DFT results

We ran GGA-PBEsol on S2SeZn3 (P2/m) and found that its average nearest-neighbor distance at the 6-coordinate Zn site is 2.600 angstrom.
When ordered Mg0.5Zn0.5S5 (C2/m) is calculated with PBE+D3(BJ), the average nearest-neighbor distance at the 6-coordinate Zn site is 2.567 angstrom.